Calculated properties

At the HSE06-D3(BJ)//r2SCAN+rVV10 with a ωB97M-V cluster correction level, the etch step (*Si)GeCl3 + HCl(g) → *SiH + GeCl4(g) (HCl breaking the last Ge-Si back bond) on Si(111), with one H on each top Si atom (1.15 nm² cell) (remark: not checked against measurements) shows a reactant adsorption energy (negative if bound) of -0.23 eV, an E_rxn (non-interacting products minus non-interacting reactants) of 0.32 eV, a ΔE_rxn from isolated reactants to adsorbed products (before desorption) of -0.07 eV and a desorption energy of the gas-phase product of 0.39 eV.